First-principles data

Task: estimate the HSE06 result for K2TeCl4 in I4/mmm, no. 139.
Answer: lowest optical phonon at the zone centre (negative if imaginary) 44.36 cm⁻¹

Q: What does HSE06+BSE give for ZrGeO4 in Cmmm, no. 65 (biaxially strained by +1.5% in the (001) plane, cell otherwise fixed)?
A: The refractive index at 589 nm with excitons is 2.157.

Q: What does PBEsol give for AuCu2Zn in Pmmm, no. 47?
A: The longitudinal speed of sound in a polycrystal is 4.109 km/s, the transverse speed of sound in a polycrystal is 1.782 km/s and the elastic Debye temperature is 252.8 K.

Q: What does PBEsol give for Cu6In2N in Fm-3m?
A: The volume is 13.0 Å³/atom.

Task: estimate the PBEsol result for ZrSn2O6 in P-31m, no. 162.
Answer: mean electron mass 0.38 m_e

Task: estimate the PBEsol result for CsCuCl2 in P4/nmm, no. 129.
Answer: volume 26.3 Å³/atom

Task: estimate the PBEsol on HSE06 bands with spin–orbit coupling result for RbBaSb in F-43m, no. 216.
Answer: electron mobility at 300 K (mean over directions) 163.4 cm²/(V s)

Q: What does vdW-DF2 give for Co2Ni in P-3m1?
A: The net moment is 1.29 μB/atom.